DFT results

With r2SCAN+rVV10, we obtain for the reaction Al-O + NH3 → Al-NH2 + H-O of one molecule with one Al-O bond in amorphous Al3O3N (at one 1.77 Å bond picked as typical, with the attacked Al bonded to 3 O and 1 N, and the leaving O to 3 Al at angles of 112° and 114° to the bond, with the molecule beside it, before it reacts) (remark: a learned potential made the glass; other bonds change too) a distance of the departing oxygen atom from the attacked aluminum atom of 1.78 Å, a distance from the molecule-derived N to the attacked Al site of 2.86 Å, a distance of the transferred hydrogen atom from the molecule's nitrogen atom of 1.03 Å and a r(leaving O···transferred H) of 2.38 Å.
With r2SCAN+rVV10, we obtain for the reaction Al-O + HF → Al-F + H-O of one molecule with one Al-O bond in LaAlO3 in the amorphous state (at one 1.76 Å bond picked for a low product, with the attacked Al bonded to 4 O, and the leaving O to 2 Al and 1 La at angles of 95° and 121° to the bond, in the product) (remark: a learned potential made the glass; other bonds change too; the molecule falls apart with no barrier; the attacked bond doesn't fully break) a distance of the departing oxygen atom from the attacked aluminum atom of 1.96 Å, a distance from the molecule-derived F to the attacked Al site of 1.81 Å, a distance of the transferred hydrogen atom from the molecule's fluorine atom of 2.58 Å and a r(leaving O···transferred H) of 1.02 Å.